According to TASK, a V_N–H complex near the SiO2/polar GaN interface (5.9 Å from the SiO2/N-face GaN(000-1) interface (interface 2), on the GaN side) (remark: one site in one model; a metastable level in HSE06; the same calculation in HSE06 missed its lab check) has a transition level above valence band of GaN (+1/0) of 1.55 eV.